Computed values

## Lu2TlF7 [Cmmm], (100) surface, 13.7 Å film
HSE06 results
specific surface energy: 0.4 J/m²